Computed values

We ran SevenNet-0 (machine-learned potential) on orthorhombic hafnium zirconium tantalum oxide HfZrTaO$_{6}$ (Cmcm) and found that its heat of formation is -3.06 eV/atom.
Experimentally, Si (cubic, Fd-3m) has a band gap of 1.12 eV (298 K). We ran WC on Si (C2/m) and found that its calculated electronic band gap is 0.17 eV.
We ran LDA on cubic BHf$_{4}$N$_{3}$ (Pm$\bar{3}$m) and found that its density of states within about 0.2 eV of the Fermi energy is 0.284 states/eV per atom.
We ran PET-OMat-S (machine-learned potential) on antifluorite CMg$_{2}$ (+2% axial strain in the [111] direction) and found that its strain energy is 1.511 meV/atom and its applied uniaxial stress (σ > 0 for tension) is 1.812 GPa.
When tetragonal zirconium tantalum niobium nitride Zr$_{2}$Ta$_{3}$NbN$_{2}$ (P4mm) ((001)-plane biaxial strain: +0.8%) is calculated with HSE06, the density of states within about 0.2 eV of the Fermi energy is 0.472 states/eV per atom.
We ran MVS on MnRuBr6 (C2/m) and found that its density of states within about 0.2 eV of the Fermi energy is 0.306 states/eV per atom, its degree of spin polarisation around E$_{F}$ is -29.58 % and its maximum local spin moment is 4.492 μ_B.
When tetragonal GePdSi (P4/nmm) is calculated with MACE-MPA-0 (machine-learned potential) (remark: without LO-TO splitting), the maximum zone-center phonon frequency (no LO-TO splitting) is 233 cm⁻¹.
We ran HSE06 on trigonal chromium titanium tungsten nitride Cr$_{2}$TiW$_{2}$N$_{5}$ (P3m1) ((0001)-plane biaxial strain: +2%) (remark: doubtful) and found that its maximum local spin moment is 2.265 μ_B.
We ran PET-OMat-S+D3(BJ) (machine-learned potential) on rhombohedral Hg$_{4}$MgSeTe$_{4}$ (R3m) and found that its bulk modulus B is 40 GPa.
We ran r2SCAN on LuAgO2 (P63/mmc) (remark: doubtful) and found that its directional harmonic mean hole mass ⟨1/m$_{h}$*⟩⁻¹ is 1.374 m0.
When Co2FeNi3 (P4/mmm) is calculated with r2SCAN (remark: doubtful: it includes the strain energy of another functional's geometry), the heat of formation is -0.04 eV/atom.
When monoclinic Ni-Cu-Sn compound Ni$_{3}$CuSn$_{3}$ (Cm) is calculated with HSE06, the density of states within about 0.2 eV of the Fermi energy is 0.341 states/eV per atom.